DFT results

At the PET-MAD-S 1.6 (machine-learned potential) level, the point defect Au$_{\mathrm{Pd}}$ (12-fold site) in tetragonal Hf-Pd-Al compound HfPd$_5$Al in P4/mmm (1-in-20 replacement) shows a substitution energy of 0.45 eV.

At the DFT-PBEsol level, the point defect Bi$_{\mathrm{Nb}}$ (site 1 of 3) in hexagonal Nb$_6$CN$_5$ in P$\bar{6}$m2 (1-in-24 replacement) shows a substitution energy of 6.44 eV.

At the DFT (r2SCAN) level, the point defect Ba$_{\mathrm{K}}$ in monoclinic KH$_3$O$_2$ in P2$_1$/c (1-in-8 replacement) shows a substitution energy of 0.88 eV.

According to BEEF-vdW, the point defect Mg$_{\mathrm{Cu}}$ in orthorhombic calcium copper oxide CaCu$_2$O$_3$ in Pmmn (1-in-16 replacement) (remark: doubtful: it includes the strain energy of another functional's geometry) has a substitution energy of -3.55 eV.

According to r²SCAN+SOC, the point defect Ti$_{\mathrm{Nb}}$ in tetragonal Nb-Pt-In compound NbPt$_6$In in P4/mmm (1-in-4 replacement) (remark: doubtful: it includes the strain energy of another functional's geometry) has a substitution energy of -0.98 eV.

At the DFT (r2SCAN) level, Cl substituting for Se (6-fold site) in BaCu4Se3 in Cmcm (1 in 12) shows a substitution energy of 0.29 eV.

According to DFT-PBEsol, vanadium at the W position in hexagonal zinc tungsten nitride ZnWN$_2$ in P6$_3$mc (1-in-8 replacement) (remark: doubtful: two programs disagree under PBEsol) has a substitution energy of -0.54 eV.

At the WC level, the point defect P$_{\mathrm{N}}$ (site 2 of 3) in monoclinic gallium aluminum nitride Ga$_2$AlN$_3$ in Cc (1-in-24 replacement) (remark: doubtful: it includes the strain energy of another functional's geometry) shows a substitution energy of 2.57 eV.

At the optB86b-vdW level, the point defect Au$_{\mathrm{Sn}}$ in tetragonal copper zinc tin sulfide Cu$_2$ZnSnS$_4$ in I$\bar{4}$ (1-in-4 replacement) (remark: doubtful: it includes the strain energy of another functional's geometry) shows a substitution energy of 1.97 eV.

According to hybrid DFT (HSE06), the point defect Mn$_{\mathrm{Ru}}$ in TiSi2-type Al$_2$Ru (1-in-16 replacement) has a substitution energy of 4.14 eV.

At the hybrid DFT (HSE06) level, Pd substituting for Ag in Cs4Au3Ag in Pmm2 (1 in 4) (remark: doubtful: it includes the strain energy of another functional's geometry) shows a substitution energy of 0.10 eV.

At the N12 level, the point defect Al$_{\mathrm{Co}}$ in inverse Heusler GaCoMn$_2$ (1-in-8 replacement) (remark: doubtful: it includes the strain energy of another functional's geometry) shows a substitution energy of 0.46 eV.

According to r²SCAN+rVV10, La substituting for Zr in C15 ZrCo2 in Fd-3m (1 in 8) has a substitution energy of 1.49 eV.

At the hybrid DFT (HSE06) level, the point defect O$_{\mathrm{N}}$ (site 3 of 3) in trigonal HfTi$_2$CN$_2$ in P$\bar{3}$m1 (1-in-16 replacement) shows a substitution energy of -1.33 eV.

According to MACE-MPA-0 (machine-learned potential), the point defect Sn$_{\mathrm{Ge}}$ (9-fold site) in hexagonal barium palladium germanide BaPd$_6$Ge$_4$ in P$\bar{6}$m2 (1-in-12 replacement) has a substitution energy of 0.01 eV.

At the hybrid DFT (HSE06) level, Sc substituting for Sr (7-fold site) in Sr4HgPb2 in R-3m (1 in 16) shows a substitution energy of 1.02 eV.

At the MACE-MPA-0 (machine-learned potential) level, vanadium at the Nb position in Heusler AlCo$_2$Nb (1-in-8 replacement) shows a substitution energy of -0.06 eV.

At the vdW-DF-cx level, Bi substituting for Zn in Tl2ZnSnSe4 in I-42m (1 in 4) (remark: doubtful: it includes the strain energy of another functional's geometry) shows a substitution energy of 1.57 eV.

At the r²SCAN+D3(BJ) level, the point defect C$_{\mathrm{N}}$ (next to 3 Al and 1 Sc) in hexagonal scandium gallium aluminum nitride ScGaAlN$_3$ in P6$_3$mc (1-in-18 replacement) shows a substitution energy of 4.09 eV.

According to DFT-PBEsol, the point defect Cd$_{\mathrm{Sn}}$ in hexagonal zirconium tin phosphide Zr$_5$Sn$_3$P in P6$_3$/mcm (1-in-12 replacement) has a substitution energy of 1.65 eV.

At the r²SCAN+D3(BJ)-ATM level, the point defect B$_{\mathrm{C}}$ in trigonal NbAlCN in P3m1 (1-in-9 replacement) shows a substitution energy of 0.86 eV.

At the r²SCAN-L level, vanadium at the Ta position in rhombohedral tantalum sulfide TaS$_2$ in R$\bar{3}$m (1-in-8 replacement) (remark: doubtful: it includes the strain energy of another functional's geometry) shows a substitution energy of 0.06 eV.

At the optB86b-vdW level, the point defect La$_{\mathrm{Ca}}$ in hexagonal calcium carbide CaC$_6$ in P6$_3$/mmc (1-in-8 replacement) (remark: doubtful: it includes the strain energy of another functional's geometry) shows a substitution energy of -0.40 eV.

According to DFT (r2SCAN), the point defect Sb$_{\mathrm{Se}}$ (site 2 of 2) in monoclinic Zn$_8$S$_3$Se$_2$Te$_3$ in Pm (1-in-4 replacement) has a substitution energy of 2.16 eV.

At the hybrid DFT (HSE06) level, the point defect W$_{\mathrm{Pa}}$ in tetragonal protactinium phosphide PaP$_2$ in P4/nmm (1-in-8 replacement) (remark: doubtful: it includes the strain energy of another functional's geometry) shows a substitution energy of 4.33 eV.

According to DFT-PBEsol, the point defect In$_{\mathrm{Ge}}$ (next to 1 Ni, 3 Ru and 5 Ti) in orthorhombic titanium ruthenium nickel germanide Ti$_2$RuNiGe$_2$ in Pmn2$_1$ (1-in-8 replacement) has a substitution energy of 2.30 eV.

At the hybrid DFT (HSE06) level, In substituting for Au in MgAu2Sn in P4/mmm (1 in 16) shows a substitution energy of 0.74 eV.

At the hybrid DFT (HSE06) level, the point defect P$_{\mathrm{As}}$ in orthorhombic Sc$_4$AsTe$_3$ in Cmmm (1-in-4 replacement) shows a substitution energy of -0.42 eV.

At the DFT (LDA) level, the point defect Mn$_{\mathrm{Ti}}$ in α-PbO2-type TiO$_2$ (1-in-8 replacement) (remark: doubtful: it includes the strain energy of another functional's geometry) shows a substitution energy of 4.35 eV.

At the hybrid DFT (HSE06) level, the point defect Zn$_{\mathrm{Mn}}$ in cubic V-Mo-Mn compound V$_2$MoMn in Fm$\bar{3}$m (1-in-8 replacement) shows a substitution energy of -1.27 eV.

At the DFT-PBEsol level, the point defect Nb$_{\mathrm{Ta}}$ in tetragonal Ta-W-Ru compound Ta$_4$WRu$_3$ in I4/mmm (1-in-16 replacement) shows a substitution energy of 0.21 eV.

At the DFT (LDA) level, the point defect O$_{\mathrm{N}}$ in rhombohedral yttrium tantalum nitride YTaN$_2$ in R$\bar{3}$m (1-in-14 replacement) (remark: doubtful: it includes the strain energy of another functional's geometry) shows a substitution energy of -1.61 eV.